Calculations on Ag substituting for Ir in IrAl6Si2 [P31m] (1 in 6) with WC (remark: doubtful) yield an electronic DOS in a window of about ±0.4 eV centered on the Fermi energy of 0.280 states/eV per atom.
With HSE06, we obtain for substitutional Ta on the Ge site (Ta_{Ge}) in full-Heusler Co2MnGe (25% Ta doping) an electronic DOS in a window of about ±0.4 eV centered on the Fermi energy of 0.385 states/eV per atom, a spin polarization near the Fermi level of -32.26 %, a net spin magnetic moment per cell of 22.06 μ_B and a highest spin moment of any atom of 3.777 μ_B.
Calculations on a neutral vacant Ca site (Va_{Ca}) in PtCaP [P-3m1] (54 atoms/cell) with TM yield an electronic DOS in a window of about ±0.4 eV centered on the Fermi energy of 0.478 states/eV per atom.
Calculations on Nb12Al5SiC6 [P-62m] with r²SCAN yield an electronic DOS in a window of about ±0.4 eV centered on the Fermi energy of 0.351 states/eV per atom and an energy of mixing ΔE_mix (reference states: Nb2AlC and Nb2SiC, both in space group P63/mmc) of 7.393 meV/atom.
Calculations on a neutral vacant Ti site (Va_{Ti}) (4-fold site) in Ti8CN4 [R-3m] (26 atoms/cell) with r²SCAN+D3(BJ) yield an electronic DOS in a window of about ±0.4 eV centered on the Fermi energy of 0.481 states/eV per atom.
Calculations on Sb substituting for Si in Heusler MnCo2Si [Fm-3m] (1 in 8) with r²SCAN+rVV10 yield an electronic DOS in a window of about ±0.4 eV centered on the Fermi energy of 0.285 states/eV per atom, a spin polarization near the Fermi level of 86.91 %, a net spin magnetic moment per cell of 41 μ_B and a highest spin moment of any atom of 3.249 μ_B.
Calculations on substitutional Cr on the W site (Cr_{W}) (site 1 of 3) in MoW3Nb3 [Cm] (substitution level 1/12) with r²SCAN yield an electronic DOS in a window of about ±0.4 eV centered on the Fermi energy of 0.607 states/eV per atom.
Calculations on CrTiHf2N4 [I-4m2] with HSE06 yield an electronic DOS in a window of about ±0.4 eV centered on the Fermi energy of 0.266 states/eV per atom, a spin polarization near the Fermi level of 16.82 % and a highest spin moment of any atom of 2.992 μ_B.